Simulation summary

Q: What does r2SCAN, with independent particles give for Au7Rh in Fm-3m?
A: The Im(ñ) of the film at 365 nm is 2.26 and the thin-film refractive index (n) at λ = 365 nm is 1.54.